Simulation summary

[r2SCAN+D4] Ga₂Se₂S₃ (C2/m) (remark: doubtful: the cell and its end members may not have kept one structure): ΔE_mix vs. C2/m Ga₂Se₅ and C2/m Ga₂S₅ = -1.785 meV per atom